| Formula | Space group | Theory | Result |
|---|---|---|---|
| Ta4Nb5Pd | P4/mmm | r2SCAN meta-GGA | 5d-projected local density of states at the Fermi level per eV per tantalum atom 0.86; 4d-projected local density of states at the Fermi level per eV per niobium atom 1.06; 4d-projected local density of states at the Fermi level per eV per palladium atom 0.37 |
| ZrRuPtZn | F-43m | r2SCAN meta-GGA | 4d-projected local density of states at the Fermi level per eV per zirconium atom 0.11; 4d-projected local density of states at the Fermi level per eV per ruthenium atom 0.14; 5d-projected local density of states at the Fermi level per eV per platinum atom 0.058; 3d-projected local density of states at the Fermi level per eV per zinc atom 0.002 |